Simulation summary

[r2SCAN+rVV10//rev-vdW-DF2] SiH₂I₂* → SiH₂I* + I*, Ni/Si-terminated NiSi(111), 1.9 acac nm⁻² precoverage, 1.54 nm² cell, acac: acetylacetonate (remark: the same calculation in rev-vdW-DF2 missed its lab check on clean surfaces' barriers; no saddle was found on the path): ΔE_max of the proposed path vs. adsorbed reactant = 0.10 eV, peak energy of the proposed pathway relative to the adsorbed products at infinite separation = 1.68 eV
[rev-vdW-DF2] reaction AlH3(N(CH3)3)* → AlH3* + N(CH3)3* on Rh(111) precovered with 2.5 Me-amd per nm², 1.57 nm² cell, Me-amd: N,N'-dimethylacetamidinate (remark: this method missed its lab check on clean surfaces' barriers; it may split as it lands; no saddle, and the path may rise further): ΔE_max of the proposed path vs. adsorbed reactant = 1.13 eV
[rev-vdW-DF2] the reaction CHCCHCC* → CHCC* + CHC* on Al/Co-terminated CoAl(110) precovered with 6.6 O per nm², 0.91 nm² cell (remark: this method missed its lab check on clean surfaces' barriers; the layer rearranges into a higher form than its reference, and a lower one may exist; the barrier may be far too high, as the top wasn't joined to the reactant; no saddle, as the path falls straight to the products): ΔE_max of the proposed path vs. adsorbed reactant = 1.41 eV, peak energy of the proposed pathway relative to the adsorbed products at infinite separation = 1.78 eV
[r2SCAN+rVV10//rev-vdW-DF2] the reaction MoO2I2* → MoOI2* + O* on Mo/Si-terminated tetragonal MoSi2(110) (remark: the same calculation in rev-vdW-DF2 missed its lab check; it probably has a faster way to split; no saddle, as the path falls straight to the products; the top lies below the separated reactants or products): ΔE_max of the proposed path vs. adsorbed reactant = -0.13 eV, apparent barrier along the proposed path, referenced to the gas-phase reactant = -4.74 eV
[r2SCAN+rVV10//rev-vdW-DF2] reaction Ru(chd)(CO)2* → Ru(chd)(CO)* + CO* on Al/Ru-terminated RuAl(110), chd: 1,3-cyclohexadiene (remark: the same calculation in rev-vdW-DF2 missed its lab check; no saddle was found on the path; the slab's lower magnetic state isn't used): ΔE_max of the proposed path vs. adsorbed reactant = 0.11 eV
[RPBE//rev-vdW-DF2] reaction AlH(CH3)2* → AlH(CH3)* + CH3* on Al-terminated γ-TiAl(110) precovered with 7.3 I per nm², simulation cell of 1.37 nm² in the surface plane (remark: the surface itself rearranges; the layer rearranges into a lower form than its reference; an adsorbed state may be short-lived; the layer has a lower arrangement that the search missed; the barrier may be too high, as the path starts above the reactants' lowest state; counts from the reactant's rearranged layer; the top may be too high, as its layer is in a higher form than the reactant's; the search may have missed a lower arrangement of the layer; may include a further rebuilding of the surface; no saddle was found on the path): ΔE_max of the proposed path vs. adsorbed reactant = 1.57 eV
[r2SCAN+rVV10//rev-vdW-DF2] SiI₃* dissociation to SiI₂* + I* on the Ti₅Si₃(0001) surface exposing both Si and Ti (remark: the same calculation in rev-vdW-DF2 missed its lab check; run without spin, with rev-vdW-DF2's change with spin added; the program warned about an electronic state; the barrier may be far too high, as the path may not begin at the reactant's lowest pose; no saddle, as the path falls straight to the products; further bonds break past the saddle): ΔE_max of the proposed path vs. adsorbed reactant = 0.50 eV
[r2SCAN+rVV10//rev-vdW-DF2] loss of one O atom from adsorbed MoOCl₄ to the Mo(321) surface, leaving MoCl₄* and O*, at a boron precoverage of 16.2 atoms per nm², simulation cell of 1.11 nm² in the surface plane (remark: the same calculation in rev-vdW-DF2 missed its lab check on clean surfaces' barriers; it may split as it lands; the search may have missed a lower arrangement of the layer; the barrier may be far too high, as the top wasn't joined to the reactant; no saddle, as the path falls straight to the products): ΔE_max of the proposed path vs. adsorbed reactant = 0.48 eV
[r2SCAN+rVV10//rev-vdW-DF2] Si₃H₈* → SiH₃SiH₂SiH₂* + H* on I-precovered, Si-terminated Mo₃Si(110) (5.9 I/nm²), simulation cell of 1.35 nm² in the surface plane (remark: the same calculation in rev-vdW-DF2 missed its lab check on clean surfaces' barriers; it may split as it lands; the barrier may be far too high, as the top wasn't joined to the reactant; getting through the layer probably has a higher barrier; no saddle, as the path falls straight to the products): ΔE_max of the proposed path vs. adsorbed reactant = 0.90 eV
[RPBE//rev-vdW-DF2] the reaction HfNBr3* → HfBr3* + N* on Hf/N-terminated HfN(100) (remark: no saddle, and the path may rise further): ΔE_max of the proposed path vs. adsorbed reactant = 2.97 eV
[r2SCAN+rVV10//rev-vdW-DF2] reaction Ir(C2H4)2(Cp)* → Ir(C2H4)(Cp)* + C2H4* on Ir(111) precovered with 1.2 (Cp) per nm², simulation cell of 1.61 nm² in the surface plane (remark: the same calculation in rev-vdW-DF2 missed its lab check on clean surfaces' barriers; no saddle was found on the path): ΔE_max of the proposed path vs. adsorbed reactant = 1.58 eV, apparent barrier along the proposed path, referenced to the gas-phase reactant = 0.51 eV
[r2SCAN+rVV10//rev-vdW-DF2] reaction Al(CH3CH(CH2)CH3)2Cl* → Al(CH3CH(CH2)CH3)Cl* + CH3CH(CH2)CH3* on Al-terminated D023-ZrAl3(110) (remark: the same calculation in rev-vdW-DF2 missed its lab check; no saddle, as the path falls straight to the products; the top lies below the separated reactants or products): ΔE_max of the proposed path vs. adsorbed reactant = -0.05 eV, apparent barrier along the proposed path, referenced to the gas-phase reactant = -1.82 eV
[r2SCAN+rVV10//rev-vdW-DF2] decomposition of surface-bound IrCl(CO)₃ to surface-bound Ir(CO)₃ and Cl on Si-terminated IrSi(011) (b < a < c) bearing an Si precoverage of 7.6 per nm², simulation cell of 1.57 nm² in the surface plane (remark: the same calculation in rev-vdW-DF2 missed its lab check on clean surfaces' barriers; an adsorbed state may be short-lived; it may split as it lands; no saddle, as the path falls straight to the products): ΔE_max of the proposed path vs. adsorbed reactant = 0.01 eV
[r2SCAN+rVV10//rev-vdW-DF2] reaction Sc(acac)3* → Sc(acac)2* + acac* on Al/Sc-terminated Al3Sc(111) precovered with 2.5 CH3CH(CH2)CH3 per nm², 2.03 nm² cell, acac: acetylacetonate (remark: the same calculation in rev-vdW-DF2 missed its lab check on clean surfaces' barriers; the layer rearranges into a higher form than its reference, and a lower one may exist; no saddle, and the path may rise further): ΔE_max of the proposed path vs. adsorbed reactant = 2.15 eV, apparent barrier along the proposed path, referenced to the gas-phase reactant = -0.41 eV
[r2SCAN+rVV10//rev-vdW-DF2] reaction Ta(NH2)Cp(CO)3* → Ta(NH2)Cp(CO)2* + CO* on N-terminated ε-TaN(10-11) (remark: the same calculation in rev-vdW-DF2 missed its lab check; no saddle was found on the path): ΔE_max of the proposed path vs. adsorbed reactant = 0.14 eV
[r2SCAN+rVV10//rev-vdW-DF2] the reaction AlH(CH3)2Cl* → Al(CH3)2Cl* + H* on Al/Cu-terminated θ-CuAl2(101) (remark: the same calculation in rev-vdW-DF2 missed its lab check; a bond is so stretched that an adsorbate may be little more than its pieces; no saddle was found on the path): ΔE_max of the proposed path vs. adsorbed reactant = 0.33 eV